Calculated properties

CsTiO6I [P312], -1% biaxial strain in the (0001) plane; MACE-MPA-0+D3(BJ) (machine-learned potential); average volume per atom: 17.6 Å^3/atom